| Compound | Symmetry | System | Theory | Remark | Result |
|---|---|---|---|---|---|
| RbGeBr3 | Cc | interstitial H | the study of a defect (r²SCAN+rVV10, against HSE06's band edges) | - | mid-gap defect formation energy in the most favourable chemical-potential limit 1.05 eV; formation energy of H_i⁺ at the VBM relative to H$_2$ gas 1.62 eV |
| N$_8$Ti$_5$Zr$_2$ | C2/m | helium in an interstitial position | r2SCAN | - | binding energy of an extra helium atom to the host lattice -0.89 eV; excess volume of the cell with one added He atom over the pristine cell 1.8 Å3; change in the cell's net magnetic moment due to a single helium interstitial 0.00 μ_B |
| AsCuSiZr | P4/nmm | - | r2SCAN | - | average volume per atom 16.2 Å3/atom |
| PbRhTb | P$\bar{6}$2m | - | r2SCAN | - | formation energy from the elements -0.77 eV atom⁻¹ |
| F$_6$Li$_2$Pb | P4$_2$/mnm | - | HSE06 | - | calculated bandgap 5.40 eV |
| BCaO$_5$P | P3$_1$21 | - | r2SCAN | - | net magnetic moment μ 0.00 Bohr magnetons per atom |
| CDyRu$_2$Si | Cmcm | hydrogen in an interstitial position | r2SCAN | 4f moments left out | binding energy of an extra hydrogen atom to the host lattice -0.27 eV; excess volume of the cell with one added H atom over the pristine cell 2.4 Å3; change in the cell's net magnetic moment due to a single hydrogen interstitial 0.00 μ_B |
| Cs3Sb2Br9 | P-3m1 | - | r²SCAN+rVV10 | - | ρ 4.40 g/cc; energy relative to the most stable decomposition products -34 meV per atom; cohesive energy 2.87 eV atom⁻¹ |
| Lu$_5$Rh$_3$ | P6$_3$/mcm | - | PBE | - | net magnetic moment μ 0.00 Bohr magnetons per atom |
| Al2O3: α-Al2O3 with 4 N added and 2 O removed, in charge state −2, structure 94265b | - | - | PBEsol | - | E$_{rel}$ (start = 0) -2.48 eV |
| LuGeSbO6 | P312 | - | r2SCAN | - | net magnetic moment μ 0.00 Bohr magnetons per atom |
| stannite CuGaSe$_4$Zn$_2$ | I$\bar{4}$2m | - | r²SCAN+rVV10 | - | formation energy from the elements -0.69 eV atom⁻¹ |
| BaPt$_2$RaSi$_2$ | P2$_1$ | - | r2SCAN | - | net magnetic moment μ 0.00 Bohr magnetons per atom |
| CsP$_2$Pd$_2$ | I4/mmm | - | PBE | - | average volume per atom 24.9 Å3/atom |
| In$_2$PAs strained by +0% and capped with InAs, cation layer first | - | - | r²SCAN | positive if it keeps its carrier in the second material | ΔE$_v$ -0.196 eV; ΔE$_c$ -0.272 eV |
| 3-fold coordinated V$_O$ with neighboring Nb and La in ZrO$_2$ for Δμ(O) = −1 eV | - | - | HSE06 | - | thermal trap depth of the first electron 2.11 eV; first-electron relaxation energy 1.02 eV; effective correlation energy U 0.472 eV; E$_b$ 1.01 eV |